WC run on TiSiC₂ [P3m1], P3m1 ordering, 38% unlike pairs (remark: doubtful: it includes the strain energy of another functional's geometry) finished: E − E(P63mc ordering) = -33.18 meV atom⁻¹
GGA-PBEsol run on ZrSiC₂ [P3m1], P3m1 ordering, 25% unlike pairs finished: E − E(P63mc ordering) = -63.70 meV atom⁻¹